First-principles data

Within PBEsol, the point defect Ge$_{Mg}$[0] in Al$_{3}$CuMg$_{3}$Ge$_{2}$ (P31m) (periodic cell with 27 atoms) is found to have a near-Fermi-level density of states (DOS, window half-width ≈ 0.4 eV) of 0.275 states/eV per atom. Within r2SCAN, the (11-20) surface of Ti6Ta2Mo (P-3) (7.8 Å film) is found to have a near-Fermi-level density of states (DOS, window half-width ≈ 0.2 eV) of 1.249 states/eV per atom. Au substituting for Ir in Ca2Ir2GaAl (C2/c) (1 in 8) was studied in PET-OMat-S (machine-learned potential), where its energy of substitution equals -0.2 eV. SnZn$_{2}$Cu$_{4}$GeSe$_{8}$ (C2) was studied in PBEsol+D3(BJ) (remark: doubtful: it includes the strain energy of another functional's geometry), where its ΔH$_{mix}$ relative to Cu$_{2}$ZnSnSe$_{4}$ (I$\bar{4}$) and Cu$_{2}$ZnGeSe$_{4}$ (I$\bar{4}$) equals 2.972 meV per atom. Within PBEsol, AuPd$_{2}$Cr (P4/mmm) is found to have a near-Fermi-level density of states (DOS, window half-width ≈ 0.4 eV) of 0.909 states/eV per atom, a spin polarization near the Fermi level of 74.16 %, a G$_{Hill}$ of 76.86 GPa, an E$_{VRH}$ of 202.3 GPa, an elastic tensor component C$_{11}$ of 252.4 GPa and an elastic tensor component C$_{12}$ of 136.1 GPa. The point defect Mn$_{Al}$ in AlPt$_{3}$ (P4/mbm) (1 in every 8 substituted) was studied in r2SCAN, where its energy of substitution equals 1.2 eV. Within LDA, the point defect As$_{Te}$ in palladium monotelluride (R$\bar{3}$m) (1 in every 14 substituted) (remark: doubtful: it includes the strain energy of another functional's geometry) is found to have an energy of substitution of 0.5 eV. Within LDA, the point defect Br$_{S}$ (site 3 of 3) in PbAg$_{2}$GeS$_{4}$ (Ama2) (12.5% Br doping) is found to have a net spin magnetic moment per cell of 0.990 μB and a highest spin moment of any atom of 0.144 μB.